Calculated properties

YZrInGa (P4mm) was studied in OFR2 (remark: doubtful), where its mean Fermi speed equals 3.018 10⁵ m/s. ordered AgSi0.5Sn0.5 (P4/mmm) was studied in HISS (remark: doubtful), where its mean Fermi speed equals 12.21 10⁵ m/s.